First-principles data

| crystal | symmetry | case | functional | remark | result |
|---|---|---|---|---|---|
| LaIrRhSnP | P4/nmm | - | PBEsol+DMFT | - | largest lasting moment of a d shell in the paramagnet 0.028 μB; largest instantaneous moment of a d shell 1.147 μB; mass enhancement of the quasiparticles 1.028 |
| δ-Ni2Al3 | - | - | PBEsol+DMFT | - | largest lasting moment of a d shell in the paramagnet 0.037 μB; largest instantaneous moment of a d shell 0.939 μB; mass enhancement of the quasiparticles 1.102 |
| NbCo4Ni | F-43m | Hf_Nb, 1 in 4 | PBEsol+DMFT | - | largest lasting moment of a d shell in the paramagnet 0.532 μB; largest instantaneous moment of a d shell 1.756 μB |
| Zr3VS8 | R-3m | - | PBEsol+DMFT | - | largest lasting moment of a d shell in the paramagnet 1.031 μB; largest instantaneous moment of a d shell 1.895 μB; mass enhancement of the quasiparticles 1.866 |
| NbCo2Te3 | P21/m | - | PBEsol+DMFT | - | largest lasting moment of a d shell in the paramagnet 0.976 μB; largest instantaneous moment of a d shell 1.753 μB; mass enhancement of the quasiparticles 2.012 |
| BaRhBiO6 | P312 | (11-20) surface, 10.8 Å film | PBEsol+DMFT | - | largest lasting moment of a d shell in the paramagnet 0.715 μB; largest instantaneous moment of a d shell 1.548 μB |
| Ba3ZrFe2O9 | P-3m1 | K substituting for Ba (site 2 of 2), 1 in 9 | PBEsol+DMFT | doubtful: the cells may differ in a second way, such as a distortion that only some of them made, so their differences needn't come from the stated change | largest lasting moment of a d shell in the paramagnet 4.550 μB; largest instantaneous moment of a d shell 4.597 μB |
| Fe5Sb3As | Imm2 | - | PBEsol+DMFT | - | largest lasting moment of a d shell in the paramagnet 1.997 μB; largest instantaneous moment of a d shell 2.424 μB |
| Fe3Ir | Fm-3m | - | PBEsol+DMFT | - | largest lasting moment of a d shell in the paramagnet 2.428 μB; largest instantaneous moment of a d shell 2.703 μB |
| Nb2Si | I4/mcm | - | PBEsol+DMFT | - | largest lasting moment of a d shell in the paramagnet 0.079 μB; largest instantaneous moment of a d shell 1.733 μB; mass enhancement of the quasiparticles 1.102 |
| Hf4TiC5 | I4/m | (100) surface, 3.6 Å film | PBEsol+DMFT | - | largest lasting moment of a d shell in the paramagnet 0.315 μB; largest instantaneous moment of a d shell 1.474 μB; mass enhancement of the quasiparticles 1.149 |
| tetragonal Zn2TiO4 | - | P_Zn (4-fold site), 1 in 8 | PBEsol+DMFT | - | largest lasting moment of a d shell in the paramagnet 0.393 μB; largest instantaneous moment of a d shell 1.247 μB |